First-principles data

DFT-r2SCAN gives an O atom (bonded to 2 Ga and 1 Zn; 3.45 Å from the defect) at an O vacancy (charge +2; the missing O was bonded to 1 In, 1 Ga and 2 Zn; nearest metals Ga at 2.5 Å, In at 2.6 Å, Zn at 2.6 Å, Zn at 3.4 Å and Ga at 3.5 Å) in amorphous multicomponent oxide with In, Ga and Zn cations in a mole ratio of 1:2:1 (remark: such values missed their lab check; a learned potential made the glass) a nuclear quadrupole coupling constant C_Q of ¹⁷O of 5.12 MHz and a quadrupolar asymmetry of 0.41.
HSE06 on r2SCAN geometries gives an O atom (bonded to 3 Ga; 2.43 Å from the defect) at an O vacancy holding one H (charge -1; as H on metal; the missing O was bonded to 1 In and 2 Ga; nearest metals Ga at 1.7 Å, In at 1.8 Å, Ga at 2.2 Å, Ga at 3.2 Å and Ga at 3.3 Å) in indium gallium oxide (amorphous, 1 In per 5 Ga) (remark: such values missed their lab check; a learned potential made the glass; metals trap two of the electrons, and in HSE06 such forms are almost never as stable as charge +1) a nuclear quadrupole coupling constant C_Q of ¹⁷O of 4.35 MHz.